{"formula": "Ce6CO5", "sg": "C2/m", "xc": "r2SCAN", "5d-projected local density of states at the Fermi level per eV per cerium atom": 0.43, "4f-projected local density of states at the Fermi level per eV per cerium atom": 1.28, "2p-projected local density of states at the Fermi level per eV per carbon atom": 0.055, "2p-projected local density of states at the Fermi level per eV per oxygen atom": 0.021}